Calculated properties

According to r²SCAN+rVV10, intermetallic PdPt2Bi4 (C2/m) has a N(EF) of 0.47 per eV per atom.